Simulation summary

- α-NaNH2 (Fddd): DFT (r2SCAN) electronic dielectric constant 2.41, ionic dielectric constant 2.62, refraction index 1.55, double refraction 0.126, reflectance R (hν < E<sub>g</sub>) 0.047, clamped-ion polarisability 3.43 Å³ per formula unit
- Si (C2/m): DFT (r2SCAN) electronic dielectric constant 11.9, ionic dielectric constant 0.09, refraction index 3.46, double refraction 0.177, reflectance R (hν < E<sub>g</sub>) 0.304, clamped-ion polarisability 3.93 Å³ per formula unit [lab value: Si (diamond, Fd-3m): refractive index = 3.44 (at 2500 nm); Si (phase not stated): electronic permittivity = 12 (optical dielectric constant)]
- tetragonal NbLaO<sub>4</sub>: DFT (r2SCAN) electronic dielectric constant 4.33, ionic dielectric constant 12.4, refraction index 2.08, double refraction 0.049, reflectance R (hν < E<sub>g</sub>) 0.123, clamped-ion polarisability 10.7 Å³ per formula unit [lab value: NbLaO4 (C2/c): refractive index = 2.087 (at 589 nm, least principal value)]
- MgGeB<sub>2</sub>O<sub>6</sub> (R-3): DFT (r2SCAN) electronic dielectric constant 3.16, ionic dielectric constant 5.07, refraction index 1.78, double refraction 0.124, reflectance R (hν < E<sub>g</sub>) 0.078, clamped-ion polarisability 8.68 Å³ per formula unit